Computed values

| crystal | case | method | remark | mean adsorbate–surface bond length d(Si–Si) [Å] | average Ti-Si bonding distance, added atoms to substrate atoms [Å] |
|---|---|---|---|---|---|
| C54 TiSi2(001) with one adsorbed Si atom per cell | 157 Å² surface cell, with a the shortest axis and c the longest | DFT (r2SCAN) | the bare face reconstructs in this cell | 2.30 | 2.85 |